First-principles data

Calculations on InP(110) with a Nb3Al2C(110) overlayer with r2SCAN+rVV10 (remark: this method failed a lab check: work of separation) yield a work of separation of 2.08 J m⁻².
Calculations on the Te2O5(001)/hexagonal MoS2(0001) heterointerface with r2SCAN+rVV10 with HSE06 band edges yield a barrier height for holes going from the film to the substrate of -2.72 eV and a barrier height for electrons going from the substrate to the film of -0.83 eV.
Calculations on In0.1875Al0.8125P/GaAs0.375P0.625 on Al0.8125Ga0.1875P(001) with HSE06 with spin–orbit coupling yield a barrier height for electrons going from the first layer to the second layer of 0.530 eV, a barrier height for holes going from the first layer to the second layer of -0.702 eV, a calculated band gap Eg of the first layer of 2.112 eV and a calculated band gap Eg of the second layer of 1.939 eV.
Calculations on the CuRhO2(01-12)/MgO(100) heterointerface with r2SCAN+rVV10 with HSE06 band edges yield a barrier height for holes going from the film to the substrate of 1.91 eV and a barrier height for electrons going from the substrate to the film of -2.50 eV.